Calculated properties

Task: estimate the PBE result for neutral V$_{Al}$ in AlAsInSb (Pmm2) (32-atom simulation cell).
Answer: average outward displacement of the defect's nearest neighbors -0.289 Å and largest displacement of a host atom 0.461 Å

Q: What does rev-vdW-DF2 give for a neutral Pb vacancy in rock-salt PbSe (Fm-3m) (32-atom cell)?
A: The average outward displacement of the defect's nearest neighbors is 0.016 Å and the largest displacement of a host atom is 0.066 Å.

Task: estimate the PBE result for neutral Nb$_{Li}$ in LiNaNb$_{2}$O$_{6}$ (R3) (40-atom simulation cell).
Answer: average outward displacement of the defect's nearest neighbors -0.124 Å and largest displacement of a host atom 0.270 Å

Task: estimate the PBEsol result for neutral V$_{Cu}$ in Cu$_{3}$Te$_{3}$Y (R$\bar{3}$) (28-atom simulation cell).
Answer: average outward displacement of the defect's nearest neighbors -0.041 Å and largest displacement of a host atom 0.250 Å

Task: estimate the PBE result for neutral V$_{Ru}$ (site 1 of 2) in NbO$_{8}$Ru$_{3}$ (Cmmm) (24-atom simulation cell).
Answer: average outward displacement of the defect's nearest neighbors 0.172 Å and largest displacement of a host atom 0.300 Å

Task: estimate the PBE result for neutral V$_{In}$ in CuInO$_{6}$Sn$_{2}$ (R3) (40-atom simulation cell).
Answer: average outward displacement of the defect's nearest neighbors 0.125 Å and largest displacement of a host atom 1.170 Å

Task: estimate the r2SCAN+rVV10 result for a neutral Ta vacancy (site 1 of 2) in 6R-TaS2 (R3m) (24-atom cell).
Answer: average outward displacement of the defect's nearest neighbors -0.061 Å and largest displacement of a host atom 0.109 Å

Q: What does PBEsol give for a neutral In vacancy in AlGaIn2O6 (P-6m2) (30 atoms per supercell)?
A: The average outward displacement of the defect's nearest neighbors is 0.249 Å and the largest displacement of a host atom is 0.266 Å.

Task: estimate the r2SCAN result for neutral V$_{Ga}$ (site 2 of 2) in monoclinic digallium triselenide (30-atom simulation cell).
Answer: average outward displacement of the defect's nearest neighbors -0.297 Å and largest displacement of a host atom 1.028 Å

Task: estimate the PBEsol result for neutral V$_{Hf}$ in Co$_{7}$Ge$_{6}$Hf$_{4}$ (Im$\bar{3}$m) (34-atom simulation cell).
Answer: average outward displacement of the defect's nearest neighbors -0.070 Å and largest displacement of a host atom 0.160 Å

Task: estimate the PBE+D3(BJ) result for a neutral S vacancy (site 3 of 3) in MoVS3Se (P3m1) (24-atom cell).
Answer: average outward displacement of the defect's nearest neighbors -0.022 Å and largest displacement of a host atom 0.033 Å

Task: estimate the PBE result for neutral V$_{O}$ in OS$_{3}$Zn$_{4}$ (P$\bar{4}$3m) (32-atom simulation cell).
Answer: average outward displacement of the defect's nearest neighbors 0.014 Å and largest displacement of a host atom 0.788 Å

Q: What does r2SCAN+D3(BJ) give for neutral Te$_{Se}$ (6-fold site) in Sb$_{2}$SeTe$_{2}$ (P1) (30-atom simulation cell)?
A: The average outward displacement of the defect's nearest neighbors is 0.083 Å and the largest displacement of a host atom is 0.125 Å.

Task: estimate the PBE result for neutral V$_{As}$ (site 1 of 5) in AlAs$_{5}$Ga$_{4}$ (Cm) (30-atom simulation cell).
Answer: average outward displacement of the defect's nearest neighbors -0.222 Å and largest displacement of a host atom 0.438 Å

Q: What does PBEsol give for neutral V$_{Al}$ in Al$_{2}$C$_{3}$Zr$_{5}$ (R$\bar{3}$m) (30-atom simulation cell)?
A: The average outward displacement of the defect's nearest neighbors is -0.001 Å and the largest displacement of a host atom is 0.055 Å.

Q: What does PBEsol give for neutral V$_{O}$ (site 3 of 3) in HfO$_{8}$Ti$_{3}$ (Cmmm) (24-atom simulation cell)?
A: The average outward displacement of the defect's nearest neighbors is 0.378 Å and the largest displacement of a host atom is 0.443 Å.

Task: estimate the r2SCAN result for neutral V$_{Ge}$ (next to 4 Ge) in GeSi (I$\bar{4}$m2) (30-atom simulation cell).
Answer: average outward displacement of the defect's nearest neighbors -0.331 Å and largest displacement of a host atom 0.406 Å

Task: estimate the PBE result for neutral V$_{Nb}$ (next to 3 C and 3 N) in CN$_{2}$Nb$_{2}$W (P3m1) (24-atom simulation cell).
Answer: average outward displacement of the defect's nearest neighbors 0.068 Å and largest displacement of a host atom 0.124 Å

Task: estimate the PBE result for neutral V$_{P}$ (next to 1 Al and 3 Ga) in AlGaP$_{2}$ (P3m1) (32-atom simulation cell).
Answer: average outward displacement of the defect's nearest neighbors -0.121 Å and largest displacement of a host atom 0.211 Å

Task: estimate the r2SCAN result for neutral V$_{O}$ in rock-salt cadmium(II) oxide (32-atom simulation cell).
Answer: average outward displacement of the defect's nearest neighbors -0.022 Å and largest displacement of a host atom 0.022 Å

Task: estimate the rVV10 result for neutral V$_{Pd}$ in orthorhombic palladium diselenide (24-atom simulation cell).
Answer: average outward displacement of the defect's nearest neighbors 0.008 Å and largest displacement of a host atom 0.070 Å

Q: What does PBEsol give for neutral V$_{Y}$ in F$_{5}$SiY$_{3}$ (P$\bar{6}$2m) (27-atom simulation cell)?
A: The average outward displacement of the defect's nearest neighbors is 0.905 Å and the largest displacement of a host atom is 1.791 Å.

Task: estimate the PBE result for a neutral missing Sn atom in Na2CoSnO4 (C2/m) (32 atoms per supercell).
Answer: average outward displacement of the defect's nearest neighbors 0.259 Å and largest displacement of a host atom 0.343 Å

Q: What does PBEsol give for neutral V$_{Ti}$ in anatase titania (I4$_{1}$/amd) (30-atom simulation cell)?
A: The average outward displacement of the defect's nearest neighbors is 0.189 Å and the largest displacement of a host atom is 0.421 Å.